{"formula": "nickel monosilicide", "sg": "Pnma, no. 62", "case": "Ti diffusing interstitially, lattice constants ordered as b < a < c", "xc": "PBEsol on r²SCAN geometries", "remark": "not checked against measurements", "migration barrier Em (∥ [010]) [eV]": 2.25, "Em in the (001) plane [eV]": 2.46, "Em (3D) [eV]": 2.46, "formation energy of the highest transition state for Ti migration, referenced to bulk Ti [eV]": 4.06, "ΔE (true interstitial − most stable form, on a host atom's site) [eV]": 1.35, "interstitial migration energy Em along a path that never takes a substitutional site [eV]": 0.90}
{"formula": "anatase titania", "sg": "I4_1/amd, no. 141", "case": "V_Ti-mediated Si_Ti diffusion, path: the lowest for long-range travel along one line, charge -4", "xc": "DFT-PBEsol", "remark": "not checked against measurements", "migration barrier [eV]": 2.17}
{"formula": "diffusion of the Sc vacancy along the metastable form of the coincidence interface of Al3Sc(111) with N-terminated wurtzite AlN(000-1)", "case": "commensurate 4:13 interface supercell, rotated 13.9°, AlN strained 3.2%/3.2%", "xc": "DFT-r2SCAN", "remark": "this method missed its lab check; an idealized interface; the clean interface may be only metastable", "ΔEm ([10-1]) [eV]": 2.24, "ΔEm ([-12-1]) [eV]": 2.61, "lowest activation energy for migration along the boundary minus that in the bulk [eV]": -1.64, "migration barrier in the easiest direction minus the bulk's, plus the segregation energy [eV]": -2.88}
{"formula": "titanium diboride", "sg": "P6/mmm, no. 191", "case": "Al diffusion by exchange with a vacancy, replacing titanium, with a titanium-site vacancy as its partner", "xc": "HSE06 on r²SCAN geometries", "remark": "not checked against measurements; a hybrid on so coarse a k-mesh is unreliable in a metal; activation energies built on it missed their lab check", "Em in the (001) plane [eV]": 5.79}
{"formula": "CuAu-I ordered In0.5Ga0.5As", "case": "H diffusing interstitially, an ordered alloy, path: the lowest for long-range travel along one line, charge +1", "xc": "DFT-r2SCAN", "remark": "not checked against measurements", "migration barrier [eV]": 0.65}
{"formula": "Al vacancy on the Al-terminated (11-1) surface of C2/m CuAl", "case": "outermost atoms shifted to the lowest minimum found at (1×1) periodicity, cell choice β = 125°", "xc": "DFT-r2SCAN", "remark": "this method missed its lab check on pure metals' adatoms; this form of the face wouldn't be stable in equilibrium; the path runs obliquely to this direction", "migration energy Em for motion along [1-10] [eV]": 0.88, "activation energy Q for [1-10] diffusion, formation plus migration, at exact stoichiometry and 300 °C [eV]": 1.10, "migration barrier perpendicular to [1-10] [eV]": 0.88, "diffusion activation energy normal to [1-10], including the defect formation energy, for the stoichiometric crystal at 300 °C [eV]": 1.10}
{"formula": "the Li adatom on Al/Li-terminated L12 Al3Li(111)", "case": "top atoms shifted to the lowest form found in the cut's own cell", "xc": "DFT-r2SCAN", "remark": "this method missed its lab check on pure metals' adatoms; this form of the face wouldn't be stable in equilibrium", "migration energy Em for motion along [10-1] [eV]": 0.30, "migration barrier perpendicular to [10-1] [eV]": 0.30}
{"formula": "RuTi", "sg": "Pm-3m, no. 221", "case": "Cu diffusion by exchange with a vacancy, replacing titanium, with a titanium-site vacancy as its partner", "xc": "optB86b-vdW on r²SCAN geometries", "remark": "not checked against measurements; an upper bound; activation energies built on it missed their lab check", "Em (3D) [eV]": 2.62, "highest saddle-point energy for solute jumps, relative to the most stable solute–vacancy pair [eV]": 2.03}
{"formula": "tungsten mononitride", "sg": "Pm-3m, no. 221", "case": "Ru diffusing interstitially", "xc": "RPBE on r²SCAN geometries", "remark": "not checked against measurements; a lower path may be missing", "Em (3D) [eV]": 4.79, "formation energy of the highest transition state for Ru migration, referenced to bulk Ru [eV]": 6.73}
{"formula": "rhodium silicide", "sg": "P2_13, no. 198", "case": "Rh interstitial (Rh_i)", "xc": "RPBE", "remark": "the same calculation in r2SCAN missed its lab check on diffusion in compounds", "migration barrier [eV]": 1.07, "Ea of diffusion including the defect formation energy, stoichiometric compound at 300 °C [eV]": 4.81}
{"formula": "diffusion of the As interstitial or interstitialcy along the Σ7 (321)[-111] symmetric tilt grain boundary in diamond-cubic Si", "case": "charge 0", "xc": "DD-PBE0", "remark": "not checked against measurements", "ΔEm ([-111]) [eV]": 2.12, "ΔEm ([1-45]) [eV]": 2.12, "lowest activation energy for migration along the boundary minus that in the bulk [eV]": 1.91, "migration barrier in the easiest direction minus the bulk's, plus the segregation energy [eV]": -1.29}
{"formula": "diplatinum silicide", "sg": "I4/mmm, no. 139", "case": "Si on Pt's site paired with one Pt vacancy", "xc": "RPBE", "remark": "the same calculation in r2SCAN missed its lab check on diffusion in compounds; a lower path may exist", "migration barrier in the basal plane [eV]": 0.68, "Ea for diffusion in the a–b plane, formation energy included, stoichiometric material at 300 °C [eV]": 3.95, "migration energy Em (∥ c) [eV]": 1.01, "activation enthalpy for diffusion parallel to c, ΔHf + ΔHm, at stoichiometry and 300 °C [eV]": 4.28}
{"formula": "hafnium mononitride", "sg": "Fm-3m, no. 225", "case": "Al diffusing interstitially", "xc": "HSE06 on r²SCAN geometries", "remark": "not checked against measurements; a hybrid on so coarse a k-mesh is unreliable in a metal", "Em (3D) [eV]": 2.67}
{"formula": "monoclinic HfO2", "sg": "P21/c", "case": "Mn migration by the interstitial mechanism, path: the lowest for long-range travel along one line, charge +2", "xc": "DFT-HSE06", "remark": "a change of spin could lower the barrier; not checked against measurements", "migration barrier [eV]": 3.48, "ΔVm (> 0 if the migration barrier rises under compression) [Å^3]": 7.4}
{"formula": "niobium metal", "case": "F diffusing interstitially, path: the lowest for long-range travel", "xc": "RPBE", "remark": "an unconfirmed saddle", "migration barrier [eV]": 0.45}
{"formula": "gold", "case": "V_Au-mediated W_Au diffusion, path: the lowest for long-range travel", "xc": "DFT-PBEsol", "migration barrier [eV]": 1.89}
{"formula": "single tantalum atom adsorbed on the Si/Ta-terminated (101) face of Ta2Si in the CuAl2 structure", "case": "unreconstructed surface, lowest-energy termination", "xc": "DFT-r2SCAN", "remark": "this method missed its lab check on pure metals' adatoms; its lowest form is Ta on Si's site plus Si adatom; a lower path may exist; this ideal face wouldn't be stable in equilibrium", "migration barrier perpendicular to [-1-11] [eV]": 2.76, "diffusion activation energy normal to [-1-11], including the defect formation energy, for the stoichiometric crystal at 300 °C [eV]": 3.07, "migration barrier across [-1-11] relative to the lowest metastable state on the path [eV]": 2.51}
{"formula": "diniobium nitride", "sg": "P-31m, no. 162", "case": "Ni diffusion by exchange with a vacancy, replacing niobium, with a niobium-site vacancy as its partner", "xc": "PBEsol on r²SCAN geometries", "remark": "not checked against measurements; activation energies built on it missed their lab check", "Em in the (001) plane [eV]": 2.97, "upper bound on the migration barrier for three-dimensional diffusion [eV]": 3.06, "highest saddle-point energy for solute jumps, relative to the most stable solute–vacancy pair [eV]": 1.59}
{"formula": "niobium mononitride", "sg": "P-6m2, no. 187", "case": "Al diffusion by exchange with a vacancy, replacing nitrogen, with a nitrogen-site vacancy as its partner", "xc": "HSE06 on r²SCAN geometries", "remark": "not checked against measurements; an upper bound; a hybrid on so coarse a k-mesh is unreliable in a metal; activation energies built on it missed their lab check", "Em in the (001) plane [eV]": 3.61}
{"formula": "IrO2", "sg": "P42/mnm", "case": "Al migration by the interstitial mechanism", "xc": "HSE06 on r²SCAN geometries", "remark": "not checked against measurements; a hybrid on so coarse a k-mesh is unreliable in a metal", "migration barrier Em (∥ [001]) [eV]": 0.48}
{"formula": "palladium silicide", "sg": "P-62m, no. 189", "case": "Si vacancy (V_Si)", "xc": "DFT-PBEsol", "remark": "the same calculation in r2SCAN missed its lab check on diffusion in compounds; the crystal distorts easily, so it may depend on the cell", "migration energy Em (∥ c) [eV]": 0.05, "activation enthalpy for diffusion parallel to c, ΔHf + ΔHm, at stoichiometry and 300 °C [eV]": 1.81}
{"formula": "magnesia", "case": "V_O-mediated F_O diffusion, path: the lowest for long-range travel, charge +1", "xc": "DFT-r2SCAN", "remark": "a doubtful electronic state; not checked against measurements", "migration barrier [eV]": 4.00}
{"formula": "the Al adatom on Al-terminated D023 Al3Zr(103)", "case": "ideal cut, lowest-energy termination", "xc": "RPBE", "remark": "the same calculation in r2SCAN missed its lab check on pure metals' adatoms; this ideal face wouldn't be stable in equilibrium", "migration energy Em for motion along [010] [eV]": 0.61, "diffusion barrier along [010] measured from the lowest-energy metastable state on the pathway [eV]": 0.47, "migration barrier perpendicular to [010] [eV]": 0.96}
{"formula": "gallium(III) nitride", "case": "Mn diffusing interstitially, path: the lowest for long-range travel within one plane, charge +2", "xc": "DFT-PBEsol", "remark": "not checked against measurements", "migration barrier [eV]": 1.38}
{"formula": "gallium(III) arsenide", "case": "H diffusing interstitially, path: the lowest for long-range travel, charge +1", "xc": "DFT-PBEsol", "migration barrier [eV]": 0.49}
{"formula": "corundum (aluminium oxide)", "case": "N diffusing interstitially, path: the lowest for long-range travel, charge -3", "xc": "DFT-PBEsol", "remark": "not checked against measurements", "migration barrier [eV]": 2.28, "ΔVm (> 0 if the migration barrier rises under compression) [Å^3]": 1.5, "strain derivative of the migration barrier for biaxial strain in the (001) plane (tensile positive) [meV/%]": 0, "lower limit over orientations of the slope of hopping barrier versus tensile strain, uniaxial loading along [100] [meV/%]": -58, "highest change in migration barrier per unit tensile strain over all orientations, uniaxial stress along [100] [meV/%]": 94}
{"formula": "diffusion of the Al vacancy along the (211) twin boundary in θ-CuAl2", "xc": "DFT-r2SCAN", "remark": "not checked against measurements", "ΔEm ([01-1]) [eV]": 0.68, "migration barrier in the plane, perpendicular to [01-1] [eV]": 0.68, "lowest activation energy for migration along the boundary minus that in the bulk [eV]": 0.12, "migration barrier in the easiest direction minus the bulk's, plus the segregation energy [eV]": -0.44}
{"formula": "TiSi2", "sg": "Fddd", "case": "Fe migration by the interstitial mechanism, axes a < b < c", "xc": "PBEsol on r²SCAN geometries", "remark": "not checked against measurements", "Em (3D) [eV]": 1.60, "formation energy of the highest transition state for Fe migration, referenced to bulk Fe [eV]": 2.90}
{"formula": "AlCu3", "sg": "Pmmn, no. 59", "case": "Cu-Al divacancy, cell chosen so that a < b", "xc": "DFT-r2SCAN", "remark": "this method missed its lab check on diffusion in compounds; its lowest form is 2 × Cu vacancy plus Cu on Al's site; a lower path may exist", "activation energy for migration along [100] [eV]": 1.04, "diffusion activation energy Q along the a axis, defect formation plus migration, stoichiometric composition at 300 °C [eV]": 3.35, "a-direction migration barrier Em (reference: lowest metastable intermediate on the path) [eV]": 0.81, "Esp − E_unrec (∥ a), saddle point minus unreconstructed defect [eV]": 0.89, "migration energy along the b axis [eV]": 1.05, "total diffusion barrier along the b axis including defect formation, at stoichiometry and 300 °C [eV]": 3.36}
{"formula": "HfZrO4", "sg": "Pc", "case": "Pd migration by the interstitial mechanism, an ordered alloy, path: the lowest for long-range travel along one line, charge 0", "xc": "DFT-PBEsol", "remark": "not checked against measurements", "migration barrier [eV]": 0.91}
{"formula": "Rh", "sg": "Fm-3m", "case": "Hf migration by the vacancy mechanism, on Rh's site, paired with a vacancy of Rh", "xc": "RPBE on r²SCAN geometries", "remark": "not checked against measurements", "Em (3D) [eV]": 1.66, "highest saddle-point energy for solute jumps, relative to the most stable solute–vacancy pair [eV]": 1.00, "solute–vacancy binding energy (positive = attractive) [eV]": 0.13}
{"formula": "Al2La", "sg": "Fd-3m", "case": "La on Al's site paired with one Al vacancy", "xc": "DFT-PBEsol", "remark": "the same calculation in r2SCAN missed its lab check on diffusion in compounds", "migration barrier [eV]": 1.65, "Ea of diffusion including the defect formation energy, stoichiometric compound at 300 °C [eV]": 4.30}